* BaVNiP₂ [I4̄m2, no. 119], biaxial ε∥ = +2%, (001) plane: PBEsol+DMFT calculated energy band gap 0.0 eV
* Ti₂Co₃Al [P4/mmm, no. 123]: HSE12s (remark: doubtful) calculated energy band gap 0.0 eV
* TiMn2Se6 [P-3m1], at 3 GPa: hybrid DFT (HSE06) calculated energy band gap 0.0 eV
* Zr4BN3 [Pm-3m], at 6 GPa: hybrid DFT (HSE06) calculated energy band gap 0.0 eV
* MoPd₂ [Cmcm, no. 63]: DFT (r2SCAN) calculated energy band gap 0.0 eV
* Pb₃CdSe₄ [I4/mmm, no. 139], external pressure of 4 GPa: M06-SX calculated energy band gap 0.4 eV
* LaZn₂GeC [Cmcm, no. 63], (001)-plane biaxial strain: +1.6%, cell clamped out of plane: MVS calculated energy band gap 0.0 eV
* Nb4Al [Fmmm]: vdW-DF2 calculated energy band gap 0.0 eV
* Cs₄Ca₄AsPSb₂ [Aem2, no. 39], external pressure of 4.5 GPa: hybrid DFT (HSE06) calculated energy band gap 2.4 eV
* In₂Se [Pnnm, no. 58], external pressure of 2 GPa: DFT (r2SCAN) calculated energy band gap 0.0 eV
* C15H15N3O2 [P-1], at 1 GPa: rVV10 calculated energy band gap 1.3 eV
* C6H8N10O10 [P-1], at 6 GPa: rMS-RPBEl calculated energy band gap 2.4 eV